Computed values

| Formula | Case | Functional | Remark | Change in the electron barrier on polarization switching (pointing away from the electrode minus toward it) [eV] |
|---|---|---|---|---|
| shorted capacitor of wurtzite Al0.67Sc0.33N (0001) on Ti-ended TiN(111) and under W(110) | 8 cation planes thick, ordered alloy with zigzag chains of the rarer cation, rock-salt TiN and bcc W strained to fit the film, abrupt single-domain model, at the top electrode | TASK on r2SCAN+rVV10 geometries | the same calculation in r2SCAN+rVV10 missed its lab check; the bottom electrode is strained by up to 5.6%; includes any change in the interface's bonding | -0.49 |